First-principles data

PBEsol gives the Mo-Ru-Ni-Al compound Mo4Ru2NiAl9 (#99) a lowest zone-centre optic mode frequency (negative when imaginary) of -79.78 cm-1.
rev-vdW-DF2 gives BBr3 (P63/m) (at 8 GPa) a bulk modulus B0 of 50 GPa.